First-principles data

Calculations on LiTi2O4 spinel with DFT (LDA) yield a magnetic moment per atom of 0.00 μB per atom.